Calculated properties

Within rev-vdW-DF2, MoZn6 (Fm-3m) is found to have a shortest Mo-Zn interatomic distance of 2.712 angstrom and a nearest-neighbor Zn-Zn distance of 2.712 angstrom.